Computed values

Calculations on HgGeTe [No. 156] with r²SCAN + spin-orbit coupling (remark: The undoped crystal's own electrons and holes change the coefficient by 10 μV/K or more up to 10²¹ per cm³ at 300 K, up to 10²¹ at 600 K and up to 10²¹ at 900 K, and the second set's often at heavier doping and lower temperature too. Those values, of which some even have their sign reversed, hang on the overlap, and on giving electrons and holes the same relaxation time. r2SCAN can close a real gap. HSE06 gives these bands no gap) yield a S$_{a}$ (undoped, 300 K) of -1 μV K⁻¹, a S$_{a}$ (undoped, 600 K) of -2 μV K⁻¹, a S$_{a}$ (undoped, 900 K) of -2 μV K⁻¹, an intrinsic Seebeck coefficient along the c axis at 300 K of -13 μV K⁻¹, an intrinsic Seebeck coefficient along the c axis at 600 K of -24 μV K⁻¹ and an intrinsic Seebeck coefficient along the c axis at 900 K of -33 μV K⁻¹.